Computed values

crystal & space group & method & remark & energy of mixing ΔE$_{mix}$ (reference states: Sn$_4$HgSe$_5$ and Pb$_4$HgSe$_5$, both in space group C2/m) [meV/atom] \\
\hline
Sn$_3$PbHgSe$_5$ & Cm & MACE-MPA-0 (machine-learned potential) & doubtful: the cell and its end members may not have kept one structure & 1.616 \\